[DFT-r2SCAN] FeCoNi4 [#11]: D(E) averaged from about 0.4 eV below to about 0.4 eV above EF = 0.864 states/eV per atom, spin polarisation near the Fermi level = -68.94 %, maximum site-projected spin moment = 3.093 μ_B
[DFT-r2SCAN] CrNi3 [#166]: D(E) averaged from about 0.4 eV below to about 0.4 eV above EF = 1.202 states/eV per atom, spin polarisation near the Fermi level = 58.39 %, maximum site-projected spin moment = 2.589 μ_B
[DFT (LDA)] WReS2Te2 [#8], at 2 GPa: D(E) averaged from about 0.4 eV below to about 0.4 eV above EF = 0.224 states/eV per atom
[DFT-PBEsol] Sc4ZrS [#15]: D(E) averaged from about 0.4 eV below to about 0.4 eV above EF = 1.036 states/eV per atom
[SG4] CoNi7Si2Ge2 [#6], +2% biaxial strain parallel to (010): D(E) averaged from about 0.4 eV below to about 0.4 eV above EF = 0.447 states/eV per atom
[DFT-r2SCAN] Cu9Zn2Ge [P4/mmm]: D(E) averaged from about 0.4 eV below to about 0.4 eV above EF = 0.261 states/eV per atom
[DFT-HSE06] NiWSe4 [#13], uniaxially strained by -1.5% along [100]: D(E) averaged from about 0.4 eV below to about 0.4 eV above EF = 0.477 states/eV per atom
[r2SCAN+rVV10] L12 CrPd3, -0.8% biaxial strain parallel to (001): D(E) averaged from about 0.4 eV below to about 0.4 eV above EF = 1.076 states/eV per atom, maximum site-projected spin moment = 3.516 μ_B, energy difference ΔE with respect to the unstrained lattice = 0.964 meV atom⁻¹, average in-plane stress (tensile positive) = -1.422 GPa